{"formula": "Sr3Au2", "sg": "R-3, rhombohedral", "case": "neutral Sr vacancy defect (Vac_Sr), site 3a at 0 0 0, Sr-rich", "xc": "r2SCAN meta-GGA", "formation enthalpy [eV]": 0.7}
{"formula": "germanium(IV) oxide", "sg": "P3121, trigonal", "case": "Sn interstitial migration, α-quartz, 4+ charge state", "xc": "r2SCAN meta-GGA", "remark": "r2SCAN's barrier changed by -0.35 eV from the smaller supercell to the larger, so it may not be converged in the cell's size", "migration energy barrier along the [0 0 1] direction [eV]": 0.77, "upper bound to the energy barrier for migration in three dimensions [eV]": 1.55}
{"formula": "PdSiSe3(100) surface", "sg": "C2/m, monoclinic", "case": "outermost layer Se, subsurface Se and Pd", "xc": "r2SCAN+rVV10", "change in distance of the outermost Se atoms from the slab midplane on relaxation [Å]": 0.00}
{"formula": "MgCd2Se2S", "sg": "Cmc21, orthorhombic", "case": "Cd vacancy defect (Vac_Cd), in the growth that favours it most", "xc": "r2SCAN+rVV10 with HSE06 band edges", "ΔE_f(q = +4) with the Fermi energy at the VBM [eV]": 2.06, "ΔE_f(q = +3) with the Fermi energy at the VBM [eV]": 1.34, "ΔE_f(q = +2) with the Fermi energy at the VBM [eV]": 1.09, "ΔE_f(q = +1) with the Fermi energy at the VBM [eV]": 2.11, "ΔE_f(q = 0) with the Fermi energy at the VBM [eV]": 2.58, "ΔE_f(q = -1) with the Fermi energy at the VBM [eV]": 3.13}
{"formula": "Ba4TiP4(110) surface", "sg": "P-43n, cubic", "case": "outermost layer Ba (out of BaP), subsurface P, Ba, Ba2TiP2, P, Ba, P, BaP, TiP, Ba, BaP and BaP, from the bulk band edges", "xc": "HSE06 hybrid DFT", "electron affinity χ [eV]": 1.0}
{"formula": "monoclinic Y2O3", "sg": "C2/m", "case": "Zr on Y's site, site 4i at 0.47 0 0.19", "xc": "r2SCAN with HSE06 band edges", "remark": "further charges may be stable", "(+1/0) level relative to the valence band maximum [eV]": 4.61, "(+1/0) level's depth below the conduction band minimum [eV]": 0.99}
{"formula": "monoclinic hafnium(IV) oxide", "case": "defect pair of Ti replacing Hf and N replacing O (Ti_Hf–N_O)", "xc": "HSE06 hybrid DFT", "remark": "the host may rearrange around N_O–Ti_Hf(+5); the host may rearrange around N_O(+6); N_O(+6) may not be converged", "binding energy for Fermi level at the host's own trapped hole's level (> 0 is attractive) [eV]": 0.72}
{"formula": "barium zirconium oxide", "sg": "I4/mcm, tetragonal", "case": "N replacing O (N_O), site 4a at 0 0 0.25", "xc": "HSE06 hybrid DFT", "(+3/+2) level relative to the valence band maximum [eV]": 1.15, "(+3/+2) level's depth below the conduction band minimum [eV]": 3.55, "(0/-1) level relative to the valence band maximum [eV]": 1.85, "(0/-1) level's depth below the conduction band minimum [eV]": 2.84}